Simulation summary

Task: estimate the r2SCAN result for NbGe5 [P2/c].
Answer: volume 19.6 Å³ per atom

Task: estimate the r²SCAN+rVV10 result for Al2Te2S [P61].
Answer: volume 29.0 Å³ per atom

Task: estimate the r²SCAN+U result for ZnCoFe2V2O10 [Pmn21].
Answer: volume 12.8 Å³ per atom

Q: What does r2SCAN give for Al2Ge3N4 [P21/m]?
A: The volume is 13.1 Å³ per atom.

Q: What does r²SCAN+rVV10 give for In2Ge2Te5 [P312]?
A: The volume is 32.1 Å³ per atom.

Q: What does r2SCAN give for BaAu2NbS4 [I222]?
A: The volume is 26.3 Å³ per atom.

Task: estimate the r2SCAN result for CuSc2TaN4 [P63/mmc].
Answer: volume 13.4 Å³ per atom

Task: estimate the r2SCAN result for SmRu2Al10 [Cmcm].
Answer: volume 16.2 Å³ per atom

Task: estimate the r2SCAN result for FeRe2N3 [P4/mmm].
Answer: volume 10.6 Å³ per atom

Q: What does r²SCAN+rVV10 give for Cu5Se3 [P21212]?
A: The volume is 16.6 Å³ per atom.

Q: What does r2SCAN give for InNbO3 [P-1]?
A: The volume is 17.1 Å³ per atom.

Task: estimate the r²SCAN+rVV10 result for AgSbTe [P2/c].
Answer: volume 30.6 Å³ per atom

Q: What does r²SCAN+U give for Fe9O10 [P-1]?
A: The volume is 10.4 Å³ per atom.

Task: estimate the r²SCAN+rVV10 result for GaMoSbSe5 [P1].
Answer: volume 24.7 Å³ per atom

Task: estimate the r2SCAN result for ReRuIr2 [Cmcm].
Answer: volume 14.1 Å³ per atom

Task: estimate the r²SCAN+U result for CrMoO3 [R3c].
Answer: volume 10.8 Å³ per atom